compound  symmetry  functional  remark  result
strontium indium gallium silicide Sr₆In₂GaSi₃  C2, No. 5  SG4  -  DOS within ~0.4 eV of EF 0.472 states/eV per atom; mixing energy relative to Sr₂InSi and Sr₂GaSi in the Amm2 structure 2.862 meV/atom
Ta-Pt-Al compound TaPt₆Al  P4/mmm, No. 123  PBEsol  -  formation enthalpy -0.74 eV per atom
Na2PbSnCl6  R3  HSE06  -  calculated VBM–CBM gap 4.16 eV
Ba4O3  P-43m  LDA  without LO-TO splitting  highest optical phonon frequency at Γ 345 1/cm